First-principles data

When MgPb3O4 (space group P-43m) is calculated with PBEsol+D3, the mean atomic volume is 19.1 Å3/atom. We ran HSE06 on ScGaAl2N4 (space group P3m1) (+1% [0001] uniaxial strain, lateral dimensions fixed) and found that its theoretical band-gap energy is 4.05 eV.